[GGA-PBE] chalcopyrite copper indium sulfide (I4̄2d, No. 122), (110) surface plane, 9.9 Å thin film: IP = 5.11 eV [experiment: CuInS2 (I-42d): ionisation energy 5.05 eV]
[GGA-PBEsol] Cu2NI (C2): density of states within about 0.2 eV of the Fermi energy = 0.688 states/eV per atom, avg. Fermi velocity vF = 3.386 10⁵ m/s
[MACE-MPA-0 (machine-learned potential)] NiAu (R-3m): E_f = 0.19 eV atom⁻¹
[GGA-PBEsol] Al₄P₃As (I4̄2m, No. 121), point defect P_As×, -0.5% biaxial strain in the (001) plane, 40-atom supercell: calculated largest spacing between adjacent energy levels near the Fermi level = 1.275 eV, calculated E_LUMO − E_HOMO = 1.275 eV
[GGA-PBEsol] PtPdGe₂ (platinum palladium germanide) (Pmc2₁, No. 26), (010) surface plane, 18.4 Å thin film: mean NN distance = 2.471 angstrom, film thickness (nucleus to nucleus) = 17.09 angstrom, min. internuclear distance = 2.432 angstrom
[MACE-MPA-0 (machine-learned potential)] CrMnTe₂ (chromium manganese telluride) (R3m, No. 160): arithmetic mean of the Voigt and Reuss shear moduli = 9.88 GPa, Young's modulus (Voigt–Reuss–Hill average) = 27.23 GPa, elastic constant C11 = 55.87 GPa, elastic constant C12 = 31.17 GPa, elastic constant C13 = 26.81 GPa, elastic constant C33 = 54.70 GPa
[GGA-PBEsol] zinc-blende SiGe (remark: doubtful: it includes the strain energy of another functional's geometry): E_f = 0.03 eV atom⁻¹
[GGA-PBEsol] EuGe2-type calcium disilicide, point defect V_Si×, 27-atom supercell, Ca-rich conditions: formation energy = 0.45 eV